DFT results

Crystal & Symmetry & System & Theory & Density of states N(E) averaged over approximately EF ± 0.4 eV [states/eV per atom] \\
\hline
intermetallic Mg14YSn & Amm2 & neutral magnesium-site vacancy (VMg) (site 4 of 7), supercell of 32 atoms & hybrid DFT (HSE06) & 0.385 \\
intermetallic Nb7Pt & R-3m & neutral niobium-site vacancy (VNb) (site 3 of 3), supercell of 32 atoms & DFT (PBEsol) & 0.900 \\